DFT results

LuYO3 in P3m1, -0.5% uniaxial strain along [11-20]
functional: DFT (PBEsol)
theoretical bandgap energy: 4.3 eV

hexagonal Y₂ZrN₂S₂ in P6̄m2
functional: PBE0@PBE
theoretical bandgap energy: 2.6 eV